First-principles data

At the r²SCAN level, a free-standing 1.02 nm thick (100) film of Al3Sc in Pm-3m (5 atomic layers, both faces Al-terminated, with 6 N atoms/nm² adsorbed in an ordered layer on the top face) shows a DOS at E_F per conductor atom of 0.291 states/(eV atom). According to PBEsol + non-self-consistent spin-orbit coupling, a free-standing 1.11 nm thick (110) film of Pt in Fm-3m, No. 225 (8-atomic-layer-thick film) has a Fermi-level DOS per atom of 1.84 states/(eV atom).